Calculated properties

We ran r2SCAN+rVV10 on P42/nmc tetragonal Hf0.5Zr0.5O2 containing 6.25% yttrium and 3.12% tungsten on the metal sites (stress-free, one quasi-random Zr15Hf14Y2WO64 cell) and found that its effective coordination number of W is 4.5, its mean bond length of W is 1.850 Å, its effective coordination number of O is 3.3 and its mean bond length of O is 2.136 Å.